Computed values

DFT (r2SCAN) run on KNaLaNbO₅ [P4/nmm, tetragonal] finished: ω_max = 856 cm⁻¹, ωLO,max at Γ = 856 cm⁻¹, average phonon frequency ⟨ω⟩ = 302 cm⁻¹, first-moment Debye temperature = 579 K, max. phononic bandgap width = 68 cm⁻¹, zero-point vibrational energy = 56.2 meV atom⁻¹